| compound | symmetry | system | theory | result |
|---|---|---|---|---|
| PaO2Br | Cmcm | - | r²SCAN+rVV10 | volume 21.3 Å³ per atom |
| K3NaAu2As2 | P21/m | - | r²SCAN, of the electrons alone, at long wavelengths | refractive index 2.737; birefringence 0.971 |
| Zn2PoO3F2 | P-1 | - | r²SCAN+rVV10 | net magnetic moment 0.00 μB per atom |
| AgHoTe2 | P-421m | - | r²SCAN+rVV10 | formation energy -1.06 eV per atom |
| SbI2Cl | Immm | - | optB88-vdW | formation energy -0.54 eV per atom |
| Cs2ZnTe2 | Ibam | - | HSE06 | calculated least direct gap 3.10 eV |
| AgSe | R-3m | - | r²SCAN+rVV10 | volume 24.6 Å³ per atom |
| SrO2 | I4/mmm | - | r2SCAN | static dielectric constant 12.2 |
| Lu2AgCuTe4 | Cm | - | r²SCAN, of the electrons alone, at long wavelengths | birefringence 0.141; refractive index 3.151 |
| Heusler YPd2Sn | - | - | PBEsol with the coupling to phonons | Sommerfeld coefficient γ 10.64 mJ/(mol K²) |
| Mg2AuAl3 | P63/mmc | - | r2SCAN | density 5.11 g/cm³; energy above competing phases 10 meV/atom; states at Fermi level 0.25 per eV per atom |
| YbGa3 | Pm-3m | - | phonons alone in r²SCAN, at 300 K | mean free path of electrons at 300 K in r2SCAN 11.3 nm |
| SrMg5As4 | P-3m1 | - | HSE06 | calculated band gap 1.67 eV |
| Rh2FeGa | Fm-3m | double counting: fixed, kelvin: 600 | PBEsol+DMFT at 600 K with a fixed double counting, paramagnetic | paramagnet's gap by DMFT 0.0 eV; paramagnet's largest lasting local moment along one axis by DMFT 3.0 μB; largest instantaneous local moment along one axis by DMFT 3.13 μB |
| CeCoIrSi2 | I-4m2 | - | r2SCAN | net magnetic moment 0.01 μB per atom |
| Rb3Ta3V2O14 | P31m | - | r2SCAN | electronic permittivity by r2SCAN 4.42 |